{"formula": "HfO2", "sg": "Pca21", "case": "interstitial Mo", "xc": "r2SCAN", "remark": "the spin is unsure; a lower state may be missing", "unpaired-electron count n_unp at a net charge of 0": 0.0, "μ_Mo in the PAW sphere at defect charge state q = +5 [μ_B]": 0.70, "μ_Mo in the PAW sphere at defect charge state q = +4 [μ_B]": 1.43, "μ_Mo in the PAW sphere at defect charge state q = +3 [μ_B]": 2.15, "μ_Mo in the PAW sphere at defect charge state q = +1 [μ_B]": 0.77}